Calculated properties

At the r2SCAN+rVV10 level, F10 Sb1 V1 (P-1) shows an elastic constant (C44) of 3.7 GPa, an elastic constant (C55) of 5.7 GPa, an elastic constant (C66) of 5.7 GPa, an elastic constant (C14) of 1.1 GPa, an elastic constant (C15) of -0.3 GPa and an elastic constant (C16) of -0.2 GPa.